Calculations on Ba$_5$Sb$_4$ (Cmce, orthorhombic) with r²SCAN (remark: doubtful) yield an average electronic part of the relative permittivity of 9.470 and a direction-averaged n(0) of 3.077. With GGA-PBEsol, we obtain for NbLuSi (P4/nmm, tetragonal) an atomic volume of 19.2 A^3/atom. Calculations on GeBiTe$_2$Se (C2, monoclinic) (+0.5% biaxial strain in the (001) plane) with PET-OMat-S+D3(BJ) (machine-learned potential) (remark: without LO-TO splitting) yield a highest Γ-point phonon frequency of 289 cm⁻¹. Calculations on In$_4$As$_2$NP (Cm, monoclinic) (+3% uniaxial strain along [001]) with MACE-MPA-0 (machine-learned potential) (remark: without LO-TO splitting) yield a highest Γ-point phonon frequency of 425 cm⁻¹.